Simulation summary

At the one-shot HSE06 on r2SCAN+rVV10 orbitals and geometries level, a free-standing (011) film of 8 cation layers cut from polar orthorhombic (Pca21) Hf0.5Zr0.5O2 (polar axis c, Hf and Zr in alternate planes, at +1.5% biaxial strain, bare) (remark: not checked against measurements; it may have no barrier to the lower form; only metastable; the k-mesh can miss a band edge) shows an electron affinity (from the bulk band edge, polarization's positive face) of 0.58 eV and an electron affinity (from the bulk band edge, polarization's negative face) of 2.23 eV. At the r2SCAN+rVV10 level, a vacuum-separated HfO$_2$ (100) slab containing 8 cation planes and constructed from the tetragonal structure (space group P42/nmc) (indexed on a 3.6 × 3.6 × 5.2 Å cell, with 4 H2O taken up on each face per 37 Å² cell) (remark: not checked against measurements; it may have no barrier to the lower form; some molecules are loosely bound and turn easily; sensitive to the arrangement of H; only metastable; the k-mesh can miss a band edge) shows an electron affinity (from the bulk band edge, face with the lower vacuum level) of 2.14 eV.